crystal & space group & system & functional & remark & maximum change in position of a host atom [angstrom] \\
\hline
MgZn2O3 & P3m1, #156 & neutral Mg_i defect, biaxial ε∥ = +0.75% in (0001) ({111} in cubic indices), 24 atoms/cell & DFT (PBE) & - & 2.350 \\
cubic rubidium hexabromostannate(IV) & - & neutral Br_i defect, cell size N_atoms = 36 & DFT (PBE) & doubtful: the cell's symmetry or starting geometry may have kept it from a lower structure & 0.085 \\